r2SCAN predicts that Cu3MgScSe4 [P-43m] has a mean phonon frequency (Cu) of 103 cm-1, a mean phonon frequency (Mg) of 243 cm-1, a mean phonon frequency (Sc) of 268 cm-1 and a mean phonon frequency (Se) of 146 cm-1.
r2SCAN+SOC predicts that AsAuGe [C2, #5] (remark: The undoped crystal's own electrons and holes change the coefficient by 10 μV/K or more up to 10¹⁹ per cm³ at 600 K and up to 10²⁰ at 900 K, and the second set's often at heavier doping and lower temperature too. Those values hang on the gap, and on giving electrons and holes the same relaxation time. r2SCAN usually makes a gap too narrow. HSE06 gives these bands a gap of 0.46 eV) has a undoped conductivity over relaxation time (300 K) of 0.012 ×10¹⁸ per Ω m s, a undoped conductivity over relaxation time (600 K) of 0.54 ×10¹⁸ per Ω m s and a undoped conductivity over relaxation time (900 K) of 2.7 ×10¹⁸ per Ω m s.